Calculated properties

With r²SCAN+rVV10//rev-vdW-DF2, we obtain for Ru(CO)4 adsorbed on Ru(0001) precovered with 10.1 O per nm² (1.59 nm² cell) (remark: the same calculation in rev-vdW-DF2 missed its lab check on clean surfaces; a ligand is bound by another atom than usual) an adsorption energy ΔE_ads (exothermic negative) of -3.42 eV.
With r²SCAN+rVV10//rev-vdW-DF2, we obtain for SiCl2/Rh(100) (remark: the same calculation in rev-vdW-DF2 missed its lab check; some starts fell apart, so it may be short-lived) an adsorption energy ΔE_ads (exothermic negative) of -4.21 eV and an E_f [HCl(g)/SiH4(g)/H2(g) reference] of -4.12 eV.
With optB88-vdW//rev-vdW-DF2, we obtain for Ir(MeCp)(chd) adsorbed on Ir(211) precovered with 7.7 O per nm² (1.82 nm² cell, chd: 1,3-cyclohexadiene) (remark: the same calculation in rev-vdW-DF2 missed its lab check on clean surfaces; an adsorbate's ring lies on the surface, and has nearly left its metal; an adsorbed state may be short-lived) an adsorption energy ΔE_ads (exothermic negative) of -2.35 eV.
With rev-vdW-DF2, we obtain for CF4 on the bare platinum (111) surface (0.94 intact molecules per nm²) (remark: the same calculation in r2SCAN+rVV10 missed its lab check) an adsorbate binding energy Eb (more negative = stronger binding) of -0.17 eV.
Calculations on Mo((CH3)3CN)2Cl2 adsorbed on Mo(110) precovered with 5.7 CH3 per nm² (in-plane cell area 1.75 nm²) with r²SCAN+rVV10//rev-vdW-DF2 (remark: the same calculation in rev-vdW-DF2 missed its lab check on clean surfaces; a ligand has nearly left the adsorbed molecule) yield an adsorption energy ΔE_ads (exothermic negative) of -2.94 eV.
With rev-vdW-DF2, we obtain for Ni(acac)2 adsorbed on Ni/Si-terminated NiSi(111) precovered with 3.9 I per nm² (1.54 nm² cell, acac: acetylacetonate) (remark: this method missed its lab check on clean surfaces) an adsorption energy ΔE_ads (exothermic negative) of -2.07 eV.
Calculations on PH3 adsorbed on hydroxyl-terminated MgO(111) with 13.1 bridging OH groups per nm² (1.09 intact molecules per nm²) with r²SCAN+rVV10 (remark: not checked against measurements) yield an adsorbate binding energy Eb (more negative = stronger binding) of -0.20 eV.
With RPBE-D3//r²SCAN+rVV10, we obtain for MoCl5 on chlorine-terminated monoclinic HfO2(-111) with terminal and bridging Cl densities of 2.3 and 6.9 per nm² (0.76 intact molecules per nm²) (remark: not checked against measurements) an adsorbate binding energy Eb (more negative = stronger binding) of -0.46 eV.
Calculations on adsorbed Si2H6 on Si(111):CH3 with every surface Si site bearing one CH3 (0.87 intact molecules per nm²) with r²SCAN+rVV10 (remark: not checked against measurements) yield an adsorbate binding energy Eb (more negative = stronger binding) of -0.23 eV.
Calculations on Al(C2H5)3 adsorbed on the Al-terminated (100) face of RuAl after preadsorption of 1.9 PF3 species per nm² (in-plane cell area 1.07 nm²) with optB88-vdW//rev-vdW-DF2 (remark: the same calculation in rev-vdW-DF2 missed its lab check on clean surfaces; an adsorbed state may be short-lived) yield an adsorption energy ΔE_ads (exothermic negative) of -2.00 eV and a shift in adsorption energy vs. the clean surface (positive if weaker) of -0.31 eV.
With r²SCAN+rVV10//rev-vdW-DF2, we obtain for CH3F on the Al-terminated (100) surface of NiAl (remark: the same calculation in rev-vdW-DF2 missed its lab check) an adsorption energy ΔE_ads (exothermic negative) of -0.52 eV and an E_f [CH4(g)/HF(g)/H2(g) reference] of 0.68 eV.
With rev-vdW-DF2, we obtain for CH3Cl adsorbed on Al-terminated D023-ZrAl3(110) (remark: this method missed its lab check) an adsorption energy ΔE_ads (exothermic negative) of -0.37 eV and an E_f [CH4(g)/HCl(g)/H2(g) reference] of 0.47 eV.